Simulation summary

According to r2SCAN+rVV10, a Ru atom (in a molecule with no bond to the surface; bonded to 10 C) of intact adsorbed Ru(EtCp)2 on HfO$_2$ (amorphous, 6.7 surface OH per nm²) (coverage = 0.84/nm2) (remark: one small patch, and a learned potential made the glass) has a shortest Ru–C bond length of 2.17 Å, a largest bonded Ru–C distance of 2.20 Å and a perpendicular height above the outermost heavy atom of the adsorbate-free substrate of 1.0 Å. At the r2SCAN+rVV10 level, a Ru atom (bonded to 4 C, and to 4 W of the surface) of intact adsorbed (benzene)(1,3-cyclohexadiene)ruthenium on bare W(110) surface (coverage = 0.88/nm2) (remark: partly dissociated, with a bond stretched by over 18%) shows a shortest Ru–C bond length of 2.15 Å, a largest bonded Ru–C distance of 2.24 Å, a shortest adsorbate–surface Ru–W distance of 2.36 Å, a maximum bond length r$_{max}$(Ru–W_surf) of 2.93 Å and a perpendicular height above the outermost heavy atom of the adsorbate-free substrate of 1.9 Å.